1. LiCu2Si(210) [Fm-3m]: r²SCAN surface energy 1.33 J/m²
2. In5Pb(151) [Cmmm]: r²SCAN surface energy 0.36 J/m²
3. Mn5Fe5Ga2(100) [Cm]: r²SCAN surface energy 1.66 J/m²
4. Nd8BiCr7O24 [P-1], (02-3) surface: r²SCAN+U surface energy 1.20 J/m²
5. ScTaGe(001) [P4/nmm]: PBEsol surface energy 1.17 J/m²
6. La4SnTe3(101) [I4/mmm]: r²SCAN+rVV10 surface energy 0.86 J/m²
7. Cd2Ge2As3P [C2], (30-1) surface: r²SCAN surface energy 0.62 J/m²
8. L12 YPd3 [Pm-3m], (221) surface: PBEsol surface energy 1.76 J/m²